Calculations on CrGe2 in P6222 with SevenNet-l3i5 (machine-learned potential) yield a wavenumber of the lowest-lying optical phonon at the Brillouin zone centre (negative if imaginary) of 90.77 cm-1.